Crystal	Space group	System	Theory	Remark	EA [eV]
NiAs-type AlP	P63/mmc	(11-20) surface, 7.2 Å film	DFT-r2SCAN	-	5.88
plattnerite (lead dioxide)	-	(110) surface plane, 10.6 Å film	optB86b-vdW	-	7.31
Mo2SSeTe2	Cm	freestanding sheet, 4-layer-thick film	DFT-r2SCAN	doubtful	4.40
CdSbO2F	P21/m	sheet, 1 layer	PBEsol+D3(BJ)	-	3.77
Sb2SSeTe	Cm	sheet, 2 layers	r2SCAN+D4	doubtful	5.09
Bi2S2Te	R-3m	sheet, 2 layers	optB86b-vdW	-	5.03
Ba$_2$SiO$_2$S$_2$ (010)	P2$_1$/m, no. 11	6.1 Å film	DFT-HSE06	-	1.22
CdScCsBr$_6$ (11$\bar{2}$0)	P312, no. 149	14.0 Å film	DFT-HSE06	-	3.51
Ga$_2$MgGeN$_4$ (100)	I$\bar{4}$2m, no. 121	4.6 Å film	HSE12	-	5.84
CaAuBiSe3	P21/m	(001) surface, 9.5 Å film	DFT-PBEsol	-	4.72
W$_2$Ta$_2$O$_{11}$	R$\bar{3}$m, no. 166	atomically thin sheet, 2 layers	HSE06+D3(BJ)	-	5.75
Co$_2$NbScSb$_2$ (110)	Pmn2$_1$, no. 31	11.3 Å film	rVV10	-	4.05